Computed values

r2SCAN meta-GGA predicts that Y5Sn3Ge (space group P63/mcm) has a formation energy per atom of -0.91 eV per atom.
r2SCAN shifted to the HSE06 gap predicts that KGdMo2O8 (space group P-1) has a static refractive index n(0) of 2.02, a clamped-ion dielectric permittivity ε(∞) of 4.07, a n at 589 nm of 2.07, a static electronic birefringence of 0.040, a birefringence Δn at 589 nm of 0.043 and an Abbe number (ν_d) of 29.